compound, symmetry, case, method, remark, result
SrZnPF, P4/nmm, "P vacancy, in the growth that favours it most", r2SCAN with HSE06 band edges, -, formation energy with Fermi level in mid gap 0.95 eV
ordered AgGaTe0.5Se1.5, "C2, monoclinic", iron substituting for gallium (Fe(Ga)), DD-RSH-CAM, -, transition level above valence band (0/-1) 0.57 eV; transition level below conduction band (0/-1) 1.18 eV
UPtGe (001) surface, "Imm2, orthorhombic", "half a layer of Pt termination above U and, on the other side, half a layer of Pt termination above 2 Ge", DFT-r2SCAN, -, mean surface energy 1.62 J/m²; mean tensile surface stress averaged over directions 0.8 N/m
2H-MoS2, P63/mmc, Cl on S's site next to interstitial H, DFT-HSE06, -, transition level above valence band (+2/0) 0.56 eV; transition level below conduction band (+2/0) 0.88 eV; transition level above valence band (0/-1) 1.18 eV; transition level below conduction band (0/-1) 0.26 eV
V2O5 (vanadium pentoxide), "Cmcm, orthorhombic", "nitrogen substituting for oxygen (N(O)), site 8f at 0 0.25 0.57", r2SCAN+rVV10 with HSE06 band edges, -, transition level above valence band (+3/+2) 1.95 eV; transition level below conduction band (+3/+2) 1.76 eV
HfS2 (hafnium disulfide), "P6_3/mmc, hexagonal", "zirconium substituting for hafnium (Zr(Hf)), in the growth that favours it most", r2SCAN+rVV10 with HSE06 band edges, -, formation energy with Fermi level in mid gap 0.27 eV
ZnBeGe2N4, "I-4, tetragonal", manganese substituting for zinc (Mn(Zn)), r2SCAN with HSE06 band edges, -, emission width at 300 K (electron capture at charge +1) 0.53 eV
4H-SiC, P63mc, "Rh on C's site, site 2a at 0 0 0.19", r2SCAN with HSE06 band edges, -, zero phonon line (hole capture at charge 0) 2.53 eV; relaxation energy (hole capture at charge 0) 0.97 eV; mean phonon energy (hole capture at charge 0) 49 meV; classical barrier to nonradiative capture (hole capture at charge 0) 0.62 eV; emission peak if radiative (hole capture at charge 0) 1.56 eV; emission width at 300 K (hole capture at charge 0) 0.60 eV
Ge2P2S6, "Pc, monoclinic", "phosphorus vacancy (V(P)), site 2a at 0.83 0.14 0.23, in the growth that favours it most", r2SCAN+rVV10 with HSE06 band edges, further charges may be stable, formation energy with Fermi level at valence band top (charge +3) 0.43 eV; formation energy with Fermi level at valence band top (charge +2) 1.24 eV; formation energy with Fermi level at valence band top (charge +1) 1.00 eV; formation energy with Fermi level at valence band top (charge 0) 2.39 eV; formation energy with Fermi level at valence band top (charge -1) 3.09 eV; formation energy with Fermi level at valence band top (charge -2) 5.37 eV
BaPdGa, "P4/nmm, tetragonal", -, r2SCAN+rVV10, -, nearest neighbours (Pd–Ga) 2.57 Å; nearest neighbours (Ba–Pd) 3.32 Å
Mo2CoB2, Immm, "(001) surface, ending in half a plane of CoB2 over Mo", DFT-r2SCAN, -, surface energy 3.74 J/m2
Sr5As4, Cmce, "(001) surface, ending in 2 Sr over As", r2SCAN+rVV10, -, outer atoms move out from slab middle (Sr) -0.22 Å
MnPdSi (0001) surface, "P-62m, hexagonal", Mn3Si termination above Pd3Si2, DFT-r2SCAN, -, work function 4.01 eV
ordered AgInTe0.5Se1.5, "C2, monoclinic", "magnesium substituting for indium (Mg(In)), in the growth that favours it most", r2SCAN+rVV10 with HSE06 band edges, -, formation energy with Fermi level in mid gap 0.79 eV
YOF (yttrium oxyfluoride), "R-3m, rhombohedral", "Be(i) migration, rhombohedral, doubly positive", DFT-HSE06, -, migration barrier (within the (0 0 1) plane) 0.71 eV
gamma-In2Se3, P61, "neutral Se vacancy, site 6a at 0.07 0.35 0.15, Se-rich", r2SCAN+rVV10, -, formation energy 1.49 eV